Computed values

Task: estimate the r²SCAN result for InGa3Al2As6 (P3m1).
Answer: average electron effective mass 0.09 m_e

Task: estimate the PBE result for TiWN2 (P-6m2).
Answer: crystallographic density Dx 10.75 g/cm³, nearest-neighbor distance averaged over all atoms 2.159 Å, a 2.870 Å, cell length c 5.623 Å and mean distance d_avg of the 6 nearest atoms from the Ti site 2.201 Å